First-principles data

With r2SCAN, we obtain for the (100) surface of Na3La(O2)3 [P2_13, #198] (remark: may be polar) a surface formation energy of 0.58 J/m².
Calculations on CaHgF4 (calcium mercury fluoride) [P4/mmm, #123] with r²SCAN+rVV10 yield a bulk modulus B of 101 GPa.
Calculations on the (10-13) surface of Ca7BeZn16Sb16 (calcium beryllium zinc antimonide) [P3m1, #156] with r2SCAN (remark: perhaps lowered by a distortion) yield a surface formation energy of 0.46 J/m².
Calculations on CaCdFeGaO5 [P2_12_12_1, #19] with r2SCAN yield a calculated density of 5.44 g cm⁻³, an energy above the lowest-energy combination of other phases of 21 meV/atom and a cohesive energy (E_coh) of 4.82 eV/atom.
With r2SCAN, we obtain for Ca4Ir7Ge6 (calcium iridium germanide) [Im-3m, #229] a calculated density of 11.11 g cm⁻³, an energy above the lowest-energy combination of other phases of 62 meV/atom, a cohesive energy (E_coh) of 5.45 eV/atom and a D(E_F) of 0.43 per eV per atom.
With r2SCAN, we obtain for CsGaH3 [C2/m] a volume per atom of 22.4 A^3/atom.
Calculations on CaGdLuO4 (calcium gadolinium lutetium oxide) [Imma, #74] with r2SCAN yield a volume per atom of 15.7 A^3/atom.
With r2SCAN, we obtain for GdBi3O6 (gadolinium bismuth oxide) [C2/c, #15] a modulus of elasticity in shear of 21 GPa and a Young's modulus E of 51 GPa.
With r²SCAN+rVV10, we obtain for GdAg16Hg7GaGe7Te16Se16 [P2, #3] (remark: the magnetic order is undecided) a magnetic moment per atom of 0.11 μB/atom.
With r2SCAN, we obtain for La2TeO6 [P2_12_12_1, #19] a Wulff-shape surface energy Σγ_hkl A_hkl/ΣA_hkl of 1.02 J/m², a dominant facet family's share of the equilibrium crystal shape (ECS) area of 27 %, an ECS flatness of 1.01, a degree of elongation of the equilibrium particle shape of 1.07, a sphericity of the Wulff shape of 0.94 and a formation energy of a 5 nm nanoparticle of -2.619 eV/atom.
With band alignment in G0W0 (on r²SCAN's bands), we obtain for the (10-14) surface of Sr4YBi2AlO12 [R-3, #148] (remark: from the mean of two faces 1.2 eV apart) a G0W0 ionization potential of 6.35 eV, a G0W0 electron affinity of 2.70 eV, a CBM energy above the H⁺/H₂ redox level at pH 7 (G₀W₀) of 1.33 eV, a hole driving force for water oxidation (G0W0, pH 7) of 1.10 eV and a min(HER margin, OER margin) at pH = 7 (G0W0, lowest-energy facet) of 1.10 eV.
With HSE06, we obtain for SbO(SO4)F [P2_1/c, #14] a calculated direct band gap of 4.84 eV.
Calculations on a neutral Al vacancy defect in LaAl3SiC4 [I4/m, #87] with r2SCAN yield a change in net spin moment caused by a single vacancy of 0.26 Bohr magnetons.
With r²SCAN+U, we obtain for CaCo3As8O16 [P-4b2] a largest local moment of 2.61 Bohr magnetons, a spontaneous magnetization of 0.00 T and an energy change from FM to the most stable non-FM ordering of -4 meV per magnetic atom.
Calculations on the (101) surface of GeSiSe3 [P2_1/c, #14] with r²SCAN+D4 yield a surface formation energy of 0.21 J/m².
Calculations on the (201) surface of RuTeSe [P2_13, #198] with r²SCAN+rVV10 yield a surface formation energy of 1.49 J/m².